First-principles data

DD-RSH-CAM run on ordered Hf0.5Zr0.5O2 [Cmmm, orthorhombic], point defect Ga_Zr (remark: this charge state isn't settled) finished: dNN(Ga–O) at q = +3 = 1.79 Å, Ga off-site displacement, q = +3 = 1.34 Å, dNN(Ga–O) at q = -1 = 2.04 Å, Ga off-site displacement, q = -1 = 0.01 Å, dNN(Ga–O) at q = -3 = 2.30 Å, Ga off-site displacement, q = -3 = 0.00 Å
r²SCAN run on Pb2ZrTiO6 [R3m], Ga on Pb's site, on the 3a site with 9 O neighbours at a mean 2.77 Å finished: dNN(Ga–O) at q = +1 = 1.88 Å, Ga off-site displacement, q = +1 = 1.36 Å, dNN(Ga–O) at q = -1 = 2.18 Å, Ga off-site displacement, q = -1 = 0.28 Å
DD-RSH-CAM run on ferroelectric LiTaO3 [R3c], Ga on Li's site finished: dNN(Ga–O) at q = +2 = 1.94 Å, Ga off-site displacement, q = +2 = 0.14 Å, dNN(Ga–O) at q = 0 = 2.25 Å, Ga off-site displacement, q = 0 = 0.41 Å
HSE run on tetragonal zirconia, point defect Ga_Zr finished: dNN(Ga–O) at q = +1 = 1.86 Å, Ga off-site displacement, q = +1 = 0.45 Å, dNN(Ga–O) at q = -1 = 1.90 Å, Ga off-site displacement, q = -1 = 0.00 Å, dNN(Ga–O) at q = -3 = 2.38 Å, Ga off-site displacement, q = -3 = 0.00 Å
DD-RSH-CAM run on cubic Y2O3 [Ia-3], Ga on Y's site, on the 8a site with 6 O neighbours at a mean 2.28 Å (remark: this charge state isn't settled) finished: dNN(Ga–O) at q = +4 = 1.83 Å, Ga off-site displacement, q = +4 = 0.80 Å, dNN(Ga–O) at q = +3 = 1.86 Å, Ga off-site displacement, q = +3 = 0.53 Å, dNN(Ga–O) at q = +2 = 1.86 Å, Ga off-site displacement, q = +2 = 0.45 Å
r²SCAN run on cubic SrTiO3 [Pm-3m], Ga on Sr's site finished: dNN(Ga–O) at q = +1 = 1.96 Å, Ga off-site displacement, q = +1 = 1.07 Å
DD-RSH-CAM run on magnesium aluminate spinel [Fd-3m, cubic], point defect Ga_Al (remark: this charge state isn't settled) finished: dNN(Ga–O) at q = +2 = 1.86 Å, Ga off-site displacement, q = +2 = 0.24 Å, dNN(Ga–O) at q = +1 = 1.85 Å, Ga off-site displacement, q = +1 = 0.22 Å, dNN(Ga–O) at q = 0 = 1.96 Å, Ga off-site displacement, q = 0 = 0.00 Å